First-principles data

Formula  Case  Functional  Work function φ [eV]
CdPSe2S  Sb substituting for Se in a sheet, 1 in 12  DFT-PBEsol  5.30